When Pb-doped m-HfO<sub>2</sub> (P21/c), 3.12 cat% Pb, with 1.56% compensating O vacancies (zero pressure, one Hf<sub>31</sub>PbO<sub>63</sub> SQS) is calculated with r2SCAN (remark: not checked against measurements), the E − E_Pca2_1 is -45.3 meV per formula unit.

We ran r2SCAN on orthorhombic antipolar ZrO<sub>2</sub> (space group No. 61, Pbca) containing beryllium on 6.25% of its cation sites and charge-balancing oxygen vacancies on 3.12% of its O sites (zero pressure, one Zr<sub>30</sub>Be<sub>2</sub>O<sub>62</sub> SQS) (remark: not checked against measurements) and found that its E − E_Pca2_1 is 1.6 meV per formula unit.

When Fe-doped m-HfO<sub>2</sub> (P21/c), 6.25 cat% Fe, with 1.56% compensating O vacancies (zero pressure, one Hf<sub>30</sub>Fe<sub>2</sub>O<sub>63</sub> SQS) is calculated with r2SCAN (remark: not checked against measurements), the E − E_Pca2_1 is -65.3 meV per formula unit.

We ran r2SCAN+rVV10 on ZrO<sub>2</sub> (tetragonal, P42/nmc) with [Si] = 12.5% of cation sites and the dopants filling consecutive cation planes normal to the FE-phase a axis one by one (relaxed lattice, Zr<sub>28</sub>Si<sub>4</sub>O<sub>64</sub> simulation cell) (remark: this method missed its lab check; the tetragonal cell is distorted, and is tetragonal only on average) and found that its E − E_Pca2_1 is -56.5 meV per formula unit.

When t-Hf<sub>0.5</sub>Zr<sub>0.5</sub>O<sub>2</sub>:Zn (P42/nmc) with 6.25% Zn on the cation sublattice and 3.12% charge-compensating V_O on the O sublattice (zero pressure, one Hf<sub>15</sub>Zr<sub>15</sub>Zn<sub>2</sub>O<sub>62</sub> SQS) is calculated with LDA (remark: the same calculation in r2SCAN+rVV10 missed its lab check), the E − E_Pca2_1 is -8.0 meV per formula unit.

When antipolar orthorhombic (Pbca) Hf0.5Zr0.5O2 with Ga on 6.25% of the cation sites and Ta on 6.25% of the cation sites (stress-free, one quasi-random Hf14Zr14Ga2Ta2O64 cell) is calculated with r2SCAN (remark: not checked against measurements), the E − E_Pca2_1 is 5.9 meV per formula unit.

When tetragonal (P42/nmc) ZrO<sub>2</sub> co-doped with Ga on 3.12% and Sc on 3.12% of the cation sites, with compensating vacancies on 1.56% of the O sites (zero pressure, one Zr<sub>30</sub>GaScO<sub>63</sub> SQS) is calculated with r2SCAN+rVV10 (remark: this method missed its lab check), the E − E_Pca2_1 is 2.0 meV per formula unit.

We ran HSE06 on r2SCAN+rVV10 geometries on Yb-doped m-ZrO<sub>2</sub> (P21/c), 12.5 cat% Yb, with 3.12% compensating O vacancies (zero pressure, one Zr<sub>28</sub>Yb<sub>4</sub>O<sub>62</sub> SQS) (remark: not checked against measurements) and found that its E − E_Pca2_1 is -42.8 meV per formula unit.

When t-ZrO<sub>2</sub>:Cd (P42/nmc) with 9.38% Cd on the cation sublattice and 4.69% charge-compensating V_O on the O sublattice (zero pressure, one Zr<sub>29</sub>Cd<sub>3</sub>O<sub>61</sub> SQS) is calculated with HSE06 on r2SCAN+rVV10 geometries (remark: the same calculation in r2SCAN+rVV10 missed its lab check; the polar phase is strongly distorted; the tetragonal cell is distorted, and is tetragonal only on average), the E − E_Pca2_1 is -53.5 meV per formula unit.

We ran LDA on Sn-substituted ZrO<sub>2</sub> with the tetragonal P42/nmc structure and an Sn cation fraction of 18.8% (zero pressure, one Zr<sub>26</sub>Sn<sub>6</sub>O<sub>64</sub> SQS) (remark: the same calculation in r2SCAN+rVV10 missed its lab check) and found that its E − E_Pca2_1 is 11.2 meV per formula unit.

When antipolar orthorhombic (Pbca) HfO2 with In on 12.5% of the cation sites and compensating vacancies on 3.12% of the O sites (stress-free, one quasi-random Hf28In4O62 cell) is calculated with r2SCAN+rVV10 (remark: not checked against measurements), the E − E_Pca2_1 is -14.8 meV per formula unit.

We ran r2SCAN+rVV10 on orthorhombic antipolar Hf<sub>0.5</sub>Zr<sub>0.5</sub>O<sub>2</sub> (space group No. 61, Pbca) containing zinc on 3.12% of its cation sites and charge-balancing oxygen vacancies on 1.56% of its O sites (zero pressure, one Zr<sub>16</sub>Hf<sub>15</sub>ZnO<sub>63</sub> SQS) (remark: not checked against measurements) and found that its E − E_Pca2_1 is -12.2 meV per formula unit.

When C-substituted HfO<sub>2</sub> (monoclinic, P21/c) with a C cation fraction of 3.12% (zero pressure, one Hf<sub>31</sub>CO<sub>64</sub> SQS) is calculated with r2SCAN+rVV10 (remark: not checked against measurements), the E − E_Pca2_1 is -45.9 meV per formula unit.

When P42/nmc tetragonal ZrO<sub>2</sub> containing 6.25% gadolinium and 6.25% niobium on the metal sites (zero pressure, one Zr<sub>28</sub>Gd<sub>2</sub>Nb<sub>2</sub>O<sub>64</sub> SQS) is calculated with PBEsol (remark: the same calculation in r2SCAN+rVV10 missed its lab check), the E − E_Pca2_1 is 8.7 meV per formula unit.

We ran r2SCAN+rVV10 on antipolar Pbca Hf<sub>0.5</sub>Zr<sub>0.5</sub>O<sub>2</sub> co-doped with 3.12% La and 3.12% Al on the cation sublattice and charge-compensated by 1.56% vacancies on the O sublattice (zero pressure, one Hf<sub>15</sub>Zr<sub>15</sub>LaAlO<sub>63</sub> SQS) (remark: not checked against measurements) and found that its E − E_Pca2_1 is -18.1 meV per formula unit.

We ran r2SCAN+rVV10 on t-HfO<sub>2</sub>:Ca (P42/nmc) with 6.25% Ca on the cation sublattice and 3.12% charge-compensating V_O on the O sublattice (zero pressure, one Hf<sub>30</sub>Ca<sub>2</sub>O<sub>62</sub> SQS) (remark: this method missed its lab check; the tetragonal cell is distorted, and is tetragonal only on average) and found that its E − E_Pca2_1 is -10.1 meV per formula unit.

We ran HSE06 on r2SCAN+rVV10 geometries on antipolar orthorhombic (Pbca) HfO2 with Ce on 12.5% of the cation sites, with the dopants filling adjacent cation planes in turn, normal to the polar phase's c axis (relaxed lattice, Hf<sub>28</sub>Ce<sub>4</sub>O<sub>64</sub> simulation cell) (remark: not checked against measurements) and found that its E − E_Pca2_1 is -8.1 meV per formula unit.

When the nonpolar orthorhombic Pbcn polymorph of Hf<sub>0.5</sub>Zr<sub>0.5</sub>O<sub>2</sub> at an Sn cation fraction of 18.8% (zero pressure, one Hf<sub>13</sub>Zr<sub>13</sub>Sn<sub>6</sub>O<sub>64</sub> SQS) is calculated with r2SCAN+rVV10 (remark: not checked against measurements), the E − E_Pca2_1 is 14.3 meV per formula unit.

We ran HSE06 on r2SCAN+rVV10 geometries on monoclinic (P21/c) ZrO2 with Y on 12.5% of the cation sites, Si on 6.25% of the cation sites and compensating vacancies on 3.12% of the O sites (stress-free, one quasi-random Zr26Y4Si2O62 cell) (remark: not checked against measurements; the monoclinic phase is strongly distorted) and found that its E − E_Pca2_1 is -32.5 meV per formula unit.

We ran HSE06 on r2SCAN+rVV10 geometries on Mg-doped Pbcn HfO<sub>2</sub> (3.12 cat.% Mg) with compensating O vacancies on 1.56% of O sites (zero pressure, one Hf<sub>31</sub>MgO<sub>63</sub> SQS) (remark: not checked against measurements) and found that its E − E_Pca2_1 is 12.5 meV per formula unit.

We ran HSE06 on r2SCAN+rVV10 geometries on the antipolar Pbca phase of Hf<sub>0.5</sub>Zr<sub>0.5</sub>O<sub>2</sub> with 6.25% cation-site V and 3.12% anion-site N substitution (zero pressure, one Hf<sub>15</sub>Zr<sub>15</sub>V<sub>2</sub>O<sub>62</sub>N<sub>2</sub> SQS) (remark: not checked against measurements) and found that its E − E_Pca2_1 is 4.5 meV per formula unit.

We ran LDA on P42/nmc-phase HfO<sub>2</sub> with 25% Zr on the cation sublattice, dopants filling neighbouring cation planes one by one, the planes normal to the c axis of the polar phase (relaxed lattice, Hf<sub>24</sub>Zr<sub>8</sub>O<sub>64</sub> simulation cell) (remark: the same calculation in r2SCAN+rVV10 missed its lab check) and found that its E − E_Pca2_1 is 53.9 meV per formula unit.

We ran HSE06 on r2SCAN+rVV10 geometries on monoclinic P21/c HfO<sub>2</sub> co-doped with Al (3.12%) and Nb (3.12%) on the cation sublattice (zero pressure, one Hf<sub>30</sub>AlNbO<sub>64</sub> SQS) (remark: not checked against measurements) and found that its E − E_Pca2_1 is -72.4 meV per formula unit.

We ran PBEsol on orthorhombic antipolar ZrO<sub>2</sub> (space group No. 61, Pbca) containing yttrium on 3.12% and tantalum on 3.12% of its cation sites (zero pressure, one Zr<sub>30</sub>YTaO<sub>64</sub> SQS) (remark: not checked against measurements) and found that its E − E_Pca2_1 is -11.7 meV per formula unit.

When Al-doped m-HfO<sub>2</sub> (P21/c), 12.5 cat% Al, with 3.12% compensating O vacancies (zero pressure, one Hf<sub>28</sub>Al<sub>4</sub>O<sub>62</sub> SQS) is calculated with LDA (remark: not checked against measurements; a more distorted form of the stress-free polar phase is lower), the E − E_Pca2_1 is -59.8 meV per formula unit.

When monoclinic (P21/c) Hf0.75Zr0.25O2 with uncompensated vacancies on 4.69% of the O sites (stress-free, one quasi-random Hf24Zr8O61 cell) is calculated with r2SCAN (remark: not checked against measurements), the E − E_Pca2_1 is -46.9 meV per formula unit.

We ran r2SCAN on tetragonal (P42/nmc) Hf<sub>0.5</sub>Zr<sub>0.5</sub>O<sub>2</sub> co-doped with Gd on 12.5% and Ge on 6.25% of the cation sites, with compensating vacancies on 3.12% of the O sites (zero pressure, one Hf<sub>13</sub>Zr<sub>13</sub>Gd<sub>4</sub>Ge<sub>2</sub>O<sub>62</sub> SQS) (remark: the same calculation in r2SCAN+rVV10 missed its lab check) and found that its E − E_Pca2_1 is -34.4 meV per formula unit.

When orthorhombic antipolar Hf<sub>0.5</sub>Zr<sub>0.5</sub>O<sub>2</sub> (space group No. 61, Pbca) containing samarium on 18.8% of its cation sites and charge-balancing oxygen vacancies on 4.69% of its O sites (zero pressure, one Hf<sub>13</sub>Zr<sub>13</sub>Sm<sub>6</sub>O<sub>61</sub> SQS) is calculated with HSE06 on r2SCAN+rVV10 geometries (remark: not checked against measurements; the polar phase is strongly distorted; a more distorted form of the stress-free polar phase is lower; the antipolar phase is strongly distorted), the E − E_Pca2_1 is -17.2 meV per formula unit.

We ran HSE06 on r2SCAN+rVV10 geometries on orthorhombic antipolar ZrO<sub>2</sub> (space group No. 61, Pbca) containing gadolinium on 12.5% and tantalum on 12.5% of its cation sites (zero pressure, one Zr<sub>24</sub>Gd<sub>4</sub>Ta<sub>4</sub>O<sub>64</sub> SQS) (remark: not checked against measurements) and found that its E − E_Pca2_1 is -3.2 meV per formula unit.

When yttrium and fluorine co-doped monoclinic HfO<sub>2</sub> (P21/c) with cation-site and anion-site dopant fractions of 6.25% and 3.12% respectively (zero pressure, one Hf<sub>30</sub>Y<sub>2</sub>O<sub>62</sub>F<sub>2</sub> SQS) is calculated with PBEsol (remark: not checked against measurements), the E − E_Pca2_1 is -52.6 meV per formula unit.

We ran r2SCAN+rVV10 on Sn-substituted Hf<sub>0.5</sub>Zr<sub>0.5</sub>O<sub>2</sub> with the tetragonal P42/nmc structure and an Sn cation fraction of 6.25% (zero pressure, one Hf<sub>15</sub>Zr<sub>15</sub>Sn<sub>2</sub>O<sub>64</sub> SQS) (remark: this method missed its lab check) and found that its E − E_Pca2_1 is 50.3 meV per formula unit.

We ran HSE06 on r2SCAN+rVV10 geometries on scandium and fluorine co-doped monoclinic HfO<sub>2</sub> (P21/c) with cation-site and anion-site dopant fractions of 3.12% and 1.56% respectively (zero pressure, one Hf<sub>31</sub>ScO<sub>63</sub>F SQS) (remark: not checked against measurements) and found that its E − E_Pca2_1 is -68.6 meV per formula unit.